CoO8P2SrZn (P-1) by r2SCAN+U → net magnetization 0.00 Bohr magnetons per atom
GeO8W2 (P2/c) by HSE06 → net magnetization 0.00 Bohr magnetons per atom